1. isolated slab with 8 metal-atom layers built from bulk non-polar Pbcn ZrO$_{2}$ in the (111) orientation, indexing cell: 5.0 × 5.6 × 5.2 Å, adsorbates: none: r2SCAN+rVV10 (remark: not checked against measurements; the Pbcn crystal isn't quite a minimum; it may have no barrier to the lower form; only metastable) mean cation q$_{Bader}$ (cation layer 1 from the surface, two-face average) 2.64 e, mean cation q$_{Bader}$ (cation layer 2 from the surface, two-face average) 2.69 e, mean cation q$_{Bader}$ (cation layer 3 from the surface, two-face average) 2.69 e, mean cation q$_{Bader}$ (cation layer 4 from the surface, two-face average) 2.69 e
2. unsupported (011) nanosheet comprising 8 cationic layers of orthorhombic Pca21-Hf$_{0.5}$Zr$_{0.5}$O$_{2}$, polar axis c, Hf and Zr in alternate planes, at +3% biaxial strain, bare, faces named by its polarization as cut: r2SCAN+rVV10 (remark: not checked against measurements; the film left that phase as it relaxed, and what it became depends on the search) average Bader charge per cation in cation layer 1 from the P+ surface 2.61 e, average Bader charge per cation in cation layer 2 from the P+ surface 2.63 e, average Bader charge per cation in cation layer 3 from the P+ surface 2.65 e, average Bader charge per cation in cation layer 4 from the P+ surface 2.65 e, average Bader charge per cation in cation layer 5 from the P+ surface 2.65 e, average Bader charge per cation in cation layer 6 from the P+ surface 2.65 e
3. a free-standing (101) film of 8 cation layers cut from polar orthorhombic (Pca21) HfO2, polar axis c, with 3 × (O added as a peroxide) on each face per 36 Å² cell: r2SCAN+rVV10 (remark: not checked against measurements; it may have no barrier to the lower form; only metastable) average Bader charge per cation in cation layer 1 from the P+ surface 2.59 e, average Bader charge per cation in cation layer 2 from the P+ surface 2.65 e, average Bader charge per cation in cation layer 3 from the P+ surface 2.66 e, average Bader charge per cation in cation layer 4 from the P+ surface 2.66 e, average Bader charge per cation in cation layer 5 from the P+ surface 2.66 e, average Bader charge per cation in cation layer 6 from the P+ surface 2.68 e